{"compound": "a-Si3N4 with 4.3 NH2/nm² and 4.3 NH/nm²", "system": "reaction [C5HF6O2]* + HfCl4 → Cl* + [C5HF6O2]HfCl3 at a full inhibitor layer of hexafluoroacetylacetone (enol) (bound by Hhfac + NH2* → C5HO2F6* + NH3; 1.7 per nm²), cell footprint 1.16 nm², gas pressure set to 10 Pa", "method": "transition-state theory on rev-vdW-DF2//r²SCAN+rVV10", "remark": "not checked against measurements; its edge-sharing tetrahedra may be unusually reactive; one patch of a glass that a learned potential made; the slab has a lower form; with estimated vibrations", "log10 of the net turnover frequency in s⁻¹ at 150 °C, neglecting competing reactions": -13.7, "log10 of the net turnover frequency in s⁻¹ at 250 °C, neglecting competing reactions": -11.3, "log10 of the net turnover frequency in s⁻¹ at 350 °C, neglecting competing reactions": -9.6}
{"compound": "reaction Ru(cymene)(tmm)* + O* → Ru(cyclo[C(CH(CH3)2)CHCHC(CH2)CHCH])(tmm)* + OH* on Ru(0001)", "system": "cymene: p-cymene, tmm: trimethylenemethane", "method": "rev-vdW-DF2", "remark": "this method puts whole depositions too far uphill", "ΔEr (each adsorbed species calculated separately) [eV]": -2.53}